DFT results

Formula & Symmetry & Method & Elastic constant C44 [GPa] & Poisson's ratio (Hill average) & Longitudinal speed of sound in a polycrystal [km/s] & Transverse speed of sound in a polycrystal [km/s] & Elastic Debye temperature [K] \\
\hline
calcium silver fluoride (CaAgF$_3$) & R3c, No. 161 & SevenNet-l3i5 (machine-learned potential) & 19.92 & 0.360 & 4.392 & 2.051 & 270.7 \\